{"compound": "H2O on C6H6/Mo(110) at a precoverage of 1.7 C6H6/nm²", "system": "1.75 nm² cell", "method": "r2SCAN+rVV10//rev-vdW-DF2", "remark": "the same calculation in rev-vdW-DF2 missed its lab check on clean surfaces; the clean surface's cell may differ in width", "ΔE_ads relative to the clean surface (positive = weaker adsorption) [eV]": 0.07}
{"compound": "NO on Ru(0001) in the presence of preadsorbed acac (2.5 ligands/nm²)", "system": "1.59 nm² cell, acac: acetylacetonate", "method": "optB88-vdW//rev-vdW-DF2", "remark": "the same calculation in rev-vdW-DF2 missed its lab check on clean surfaces; the clean surface's cell may differ in width", "ΔE_ads relative to the clean surface (positive = weaker adsorption) [eV]": 0.00}
{"compound": "OH on Ir(211) in the presence of preadsorbed acac (1.6 ligands/nm²)", "system": "1.82 nm² cell, acac: acetylacetonate", "method": "optB88-vdW//rev-vdW-DF2", "remark": "the same calculation in rev-vdW-DF2 missed its lab check on clean surfaces; the layer has a lower arrangement that the search missed; the search may have missed a lower arrangement of the layer; the clean surface's cell may differ in width", "ΔE_ads relative to the clean surface (positive = weaker adsorption) [eV]": 0.08}